DFT results

When La6Mg23Te (#225) is calculated with r²SCAN, the unscreened Drude plasma energy is 1.84 eV, the lowest plasmon frequency is 10.84 eV, the plasmonic figure of merit −ε′/ε″ at 633 nm is 0.64, the solar-weighted absorptance of an optically thick sample is 34 %, the light transmittance τv of a 10 nm layer is 26 % and the average interband dielectric loss factor ε″ over the 800–2500 nm band is 53.
We ran r²SCAN on RbAg4Cu3F12 (#204) and found that its average volume per atom is 14.6 Å3/atom.